DFT results

| Formula | Symmetry | Method | Volume [Å³ per atom] |
|---|---|---|---|
| Sn7Ge6Pb3 | Pm | DFT-PBEsol | 31.2 |